Simulation summary

HSE06 (partly with r²SCAN force constants) + T-matrix and Boltzmann transport predicts that Cr substituting for Al in wurtzite aluminum nitride (P6₃mc) (charge state 0, 3 unpaired spins, defect concentration 1e20 cm⁻³) (remark: the same calculation in r2SCAN missed its lab check; leaves out scattering by the defect's spin or reorientation; from a small supercell, whose images affect the defect strongly; the force constants are rough) has a lattice thermal conductivity at 300 K (perpendicular to c) of 137 W/(m K) and a lattice thermal conductivity at 300 K (along c) of 147 W/(m K).

r²SCAN gives Al on the Ti sublattice at the Σ5 symmetric tilt grain boundary with (210) boundary plane and [001] tilt axis in rock-salt TiN (solute concentration at the boundary of 1 atom/0.80 nm²) (remark: not checked against measurements) a Rice-Wang change in the work of separation per solute atom (negative if embrittling) (solute at its most stable site on either fracture surface) of 0.03 eV, a change in the work of separation per area (solute at its most stable site on either fracture surface) of 0.01 J/m² and a free-surface segregation energy from a substitutional site in bulk TiN (negative if bound) (solute at its most stable site on either fracture surface) of -0.01 eV.

rev-vdW-DF2 predicts that Ru(acac)2(CO)2 adsorbed on Al-terminated RuAl(100) precovered with 22.3 Ru per nm² (1.61 nm² cell, acac: acetylacetonate) (remark: the program warned about an electronic state; the search may have missed a lower arrangement of the layer) has a net Bader charge on the adsorbate of -1.17 e, a work function change on adsorption of -0.43 eV and a highest harmonic wavenumber of the adsorbate of 3048 cm-1.

HSE06 on r²SCAN geometries gives an O atom (bonded to 2 In and 1 Zn; 3.06 Å from the defect) at an O vacancy holding one H (charge -1; as H on metal; the missing O was bonded to 1 In and 2 Zn; nearest metals Zn at 1.2 Å, In at 1.8 Å, Zn at 2.0 Å, Zn at 3.2 Å and Zn at 3.3 Å) in amorphous In-Ga-Zn oxide (In:Ga:Zn = 2:1:3) (remark: such values missed their lab check; a learned potential made the glass; it may ionize in a larger cell; metals trap two of the electrons, and in HSE06 such forms are almost never as stable as charge +1) a quadrupole coupling C_Q of ¹⁷O of 5.40 MHz.

PBEsol on HSE06 geometries predicts that a pair made of a substitutional O atom and a substitutional O atom in C (carbon) (Fd-3m) (charge +1, spin 1/2, about Cs symmetry, nucleus: O with 2 C at 1.40 Å, part of the defect, 2.03 Å from the atom with the most spin) has an isotropic ¹⁷O hyperfine coupling a of -221 MHz, an axial ¹⁷O hyperfine coupling b (A∥ = a + 2b) of -13.9 MHz, a quadrupole coupling eQVzz/h of ¹⁷O of -11.7 MHz and a net spin on the atom (in its Voronoi cell) of 0.104 electrons.

GGA-PBEsol predicts that Mg substituting for Mo at the coincidence interface of tetragonal MoSi₂(110) with Ti-terminated TiN(111) (one solute per 0.71 nm² of interface, lattice-matched at 4:9 surface cells with a 0.1° twist, mismatch strain of 0.9% and 0.6% taken up by TiN) (remark: the same calculation in r2SCAN missed its lab check; an idealized interface, with no sites tried inside the TiN; the conductor would break within itself first) has a Rice-Wang change in the work of separation per solute atom (negative if embrittling) (solute on the TiN fracture surface) of -0.86 eV.

r²SCAN predicts that an In atom (bonded to 6 O; 3.90 Å from the defect) at interstitial H (charge -1; as a hydroxyl; nearest metals In at 2.6 Å, In at 2.6 Å, In at 2.9 Å, In at 3.2 Å and In at 3.5 Å) in amorphous indium gallium oxide with an atomic In:Ga ratio of 3:1 (remark: such values missed their lab check, which had only other elements; a learned potential made the glass; metals trap two of the electrons, and in HSE06 such forms are almost never as stable as charge +1) has a quadrupole coupling C_Q of ¹¹⁵In of 218 MHz and a field-gradient asymmetry η of 0.32.

PBEsol (partly with r²SCAN force constants) + T-matrix and Boltzmann transport gives W substituting for Ga in zinc-blende gallium antimonide (defect conc. 1E20/cm3, q = +1, 2 unpaired e⁻, excl. free-carrier scattering) (remark: the same calculation in r2SCAN missed its lab check on dopants that give free carriers; the defect's scattering is probably a little low; leaves out scattering by the defect's spin or reorientation; the host's gap nearly or wholly closes in this functional) a lattice thermal conductivity at 300 K (with only the defect's force-constant change) of 17.3 W/(m K).

r²SCAN+rVV10 on r²SCAN geometries gives an extra Bi atom in hydrogenated amorphous silicon nitride (SiN:H) with 20% H (charge 0, mean over cells) (remark: not checked against measurements; the glass is a bond-switching model; a lower path may be missing; charge or spin leaves the guest in some cells; an electronic state is unsure) a barrier to migrate 10 Å from its lowest site of 4.28 eV.

r²SCAN on HSE06 geometries gives a pair made of a substitutional S atom and an interstitial F atom in diamond cubic silicon (Fd-3m) (charge 0, spin 1/2, about Cs symmetry, nucleus: Si with 4 Si at 2.36 to 2.37 Å, 8.06 Å from the atom with the most spin) (remark: probably depends on the cell's size; sensitive to the k-mesh; the isotropic part lacks core polarization) an isotropic ²⁹Si hyperfine coupling a of -18.5 MHz and an axial ²⁹Si hyperfine coupling b (A∥ = a + 2b) of -0.33 MHz.

r²SCAN+rVV10 with PBEsol's Born charges and ε∞ predicts that a perovskite CaTiO₃ supercell of 8 formula units with 1 Ti replaced by W and 1 Ca removed (most stable configuration found, fully relaxed, P1 symmetry, pseudocubic a ≤ b ≤ c, clamped single-domain values at 0 K) (remark: this method missed its lab check; the perovskite cell's tilts and polarity may come from its cation order; the cell is polar, so this may be a frozen ferroelectric's response; r2SCAN+rVV10 overestimates undoped CaTiO3's permittivity) has a mean static permittivity of 134, a static permittivity along a of 119, a static permittivity along b of 151 and a static permittivity along c of 132.

harmonic transition-state theory on optB88-vdW//rev-vdW-DF2 gives Rh(acac)(CO)₂(a) → Rh(acac)(CO)(a) + CO(a) at Rh(100) (acac: acetylacetonate) (remark: the same calculation in rev-vdW-DF2 missed its lab check on barriers) a log10 of the forward rate constant in s⁻¹ (200 °C) of 10.6, a log10 of the forward rate constant in s⁻¹ (300 °C) of 11.0, a log10 of the forward rate constant in s⁻¹ (400 °C) of 11.3, a log10 of the backward rate constant in s⁻¹ (300 °C, per site at unit coverages) of 9.7 and a log10 of the reaction probability per collision from the gas (300 °C) of 0.0.

HSE predicts that a Si vacancy near the interface of SiO2 on the polar faces of 4H-SiC (model 3) (3.2 Å into the 4H-SiC from interface 1, the Si face, (0001), of 4H-SiC against SiO2, at a site bonded to 4 C) (remark: one site in one model; the defect moves or rebonds away from this site; a broken-symmetry spin state; this method missed its lab check; includes rebonding) has a vertical level above valence band of 4H-SiC (charge 0 to -1) of 3.00 eV, a relaxation energy after the vertical transition (charge 0 to -1) of 1.15 eV, a vertical level above valence band of 4H-SiC (charge -1 to 0) of 1.03 eV, a relaxation energy after the vertical transition (charge -1 to 0) of 0.82 eV and a mass-weighted displacement ΔQ between the charge states (0/-1) of 11.0 amu^½ Å.

r²SCAN+rVV10 gives the reaction O-H* + SiH2Me2 → O-SiHMe2* + H2 (first ligand exchange) on (-111) surface of monoclinic HfO₂, hydroxylated with 2.3 terminal and 2.3 bridging OH per nm² (1.31 nm² supercell) (remark: not checked against measurements; other bonds change too) a reaction energy (from the separated reactants to the separated products) of -0.64 eV, a reaction energy (from the separated reactants to the adsorbed products, before desorption) of -0.80 eV and a desorption energy of the gaseous product of 0.15 eV.

HISS + one-dimensional multiphonon theory with HSE06 coupling predicts that Tc substituting for In in ZB indium phosphide (spin magnetic moments of 2 and 1 μB in charge states +2 and +1, respectively) (remark: other routes probably dominate; such values missed their lab check badly, and real capture can be far faster) has a direct multiphonon capture cross-section at 300 K (hole capture at charge +1) of 8.7e-20 cm².

LAK on r²SCAN geometries gives an O atom (bonded to 1 Ga and 2 Zn at 1.81 to 1.93 Å) in amorphous gallium zinc oxide with an atomic Ga:Zn ratio of 1:2 (quenched sample no. 6, free of defects) (remark: such values missed their lab check; a learned potential made the glass; the sign means little, as η is near 1) a quadrupole coupling C_Q of ¹⁷O of 3.98 MHz.

PBEsol ΔSCF on HSE06+D3(BJ) geometries predicts that an O atom (bonded to 2 Hf at 1.96 Å with an angle of 138°; 3.0 Å from the defect's centre; 1.7 Å into the amorphous HfO2 from the interface) at an O dangling bond (backed by one Hf) with F in place of the O (charge 0; 1.5 Å into the amorphous HfO2 from the interface) in a stack of non-crystalline HfO₂ on top of a single WS₂ monolayer (remark: atoms' shifts narrowly missed their lab check; one small model of the interface) has a core-level O 1s binding-energy shift (relative to the same atom without the defect) of -0.23 eV, an initial-state part of the O 1s shift (relative to the same atom without the defect) of -0.25 eV and a final-state (screening) part of the O 1s shift (relative to the same atom without the defect) of 0.02 eV.

HSE gives an interstitial Au atom in zircon-type hafnium silicate (lowest-energy state along the hop path) (remark: not checked against measurements) a lowest principal value of the elastic dipole (positive if it expands the crystal) (charge +1, Fermi level at the valence band top) of 13.1 eV, a middle principal value of the elastic dipole (positive if it expands the crystal) (charge +1, Fermi level at the valence band top) of 20.6 eV and a highest principal value of the elastic dipole (positive if it expands the crystal) (charge +1, Fermi level at the valence band top) of 25.5 eV.

DD-PBE0 on HSE06 geometries predicts that vanadium substituting for Ga in InGaZnO₄ (IGZO) (P2/m) (Ga and Zn ordered in rows, charge 0, spin 1, about Cs symmetry, nucleus: In with 6 O at 2.16 to 2.23 Å, 3.64 Å from the atom with the most spin) (remark: the isotropic part lacks core polarization) has an isotropic ¹¹⁵In hyperfine coupling a of 18.6 MHz and an axial ¹¹⁵In hyperfine coupling b (A∥ = a + 2b) of 0.83 MHz.

r²SCAN gives an O atom (neighbours Zn at 1.92 Å (which has 4 O), In at 2.08 Å (5 O), In at 2.26 Å (6 O); 2.75 Å from the defect) at an O vacancy with one H 2.6 Å away (charge 0; as H on metal; the missing O was bonded to 3 In; the metals nearest to the vacant site are In at 2.0 Å, In at 2.1 Å, In at 2.3 Å, Zn at 3.3 Å and Zn at 3.3 Å) in amorphous indium zinc oxide with an atomic In:Zn ratio of 5:1 (remark: a learned potential made the glass; it may ionize in a larger cell; this form is never the stable one in HSE06) a net s spin on the atom (in its PAW sphere) of 0.005 electrons and a net p spin on the atom (in its PAW sphere) of 0.053 electrons.

r²SCAN+rVV10 gives the band of the Si-O stretch of O bonded to Mo and Si (mixed with the Mo-O stretch of O bonded to Mo and Si; one mode per cell) at the reacting site before the step O-MoCl3(OH)* + H2O → O-MoCl2(OH)2* + HCl (earlier: MoCl5 binds at O-H and loses Cl as HCl, then H2O replaces the grafted group's Cl with OH, releasing HCl) on α-cristobalite SiO₂(101) slab bearing 4.9 single silanols (≡Si-OH) per square nanometer of surface (cell area 1.6 nm²) (remark: such values missed their lab check in r2SCAN+rVV10) a harmonic wavenumber of 974 cm-1 and a harmonic wavenumber with D in place of H of 975 cm-1.

r²SCAN-D4/SMD//B3LYP-D4 predicts that the cleavage of the Ta–O bond by aqueous HF₂⁻ in the TaO(OH)₂-OTaO(OH)₂ cluster model of Ta₂O₅ (plus 4 explicit H2O, etchant conc. 1 M, route beginning with attachment of the incoming group to the metal) (remark: this method missed its lab check; includes the metal's uptake of water; the metal may hold too few waters; forms with a further bridge, which can be much lower, were left out) has a Gibbs energy of the reactant complex relative to the separated reactants (25 °C) of -102.0 kJ/mol, a Gibbs energy of the first transition state relative to the separated reactants (Ta-F forms, 25 °C) of -70.6 kJ/mol, a Gibbs energy of the first intermediate relative to the separated reactants (with the bond whole and a new group other than water on the metal, 25 °C) of -134.2 kJ/mol, a Gibbs energy of the second intermediate relative to the separated reactants (with the bond whole and a new group other than water on the metal, 25 °C) of -155.7 kJ/mol, a Gibbs energy of the third transition state relative to the separated reactants (2 H transfers, 25 °C) of -117.4 kJ/mol and a Gibbs energy of the third intermediate relative to the separated reactants (with the bond whole and a new group other than water on the metal, 25 °C) of -136.2 kJ/mol.

r²SCAN gives an O atom (bonded to 3 Ga; 2.44 Å from the defect) at an O vacancy (charge +2; the missing O was bonded to 3 Ga; nearest metals Ga at 1.4 Å, Ga at 2.0 Å, Ga at 2.3 Å, Ga at 2.7 Å and Ga at 3.3 Å) in am-Ga₂O₃ (remark: such values missed their lab check; a learned potential made the glass) a quadrupole coupling C_Q of ¹⁷O of 6.24 MHz and a field-gradient asymmetry η of 0.17.

ωB97M-V/SMD//B3LYP-D4 gives the hydrolytic cleavage by H₃O⁺(aq) of the Si–O bond in Si(OH)₃-OH (1 M etchant, 2 more waters treated explicitly, associative channel) (remark: this method missed its lab check; probably too high, as the hydronium must stay beside the bond) an electronic energy of the reactant complex relative to the separated reactants of -35.5 kJ/mol, an electronic energy of the first transition state relative to the separated reactants (Si-O forms) of 2.1 kJ/mol, an electronic energy of the intermediate relative to the separated reactants (adduct) of -3.9 kJ/mol, an electronic energy of the second transition state relative to the separated reactants (Si-O breaks and H transfer) of 4.8 kJ/mol and an electronic energy of the product complex relative to the separated reactants of -34.9 kJ/mol.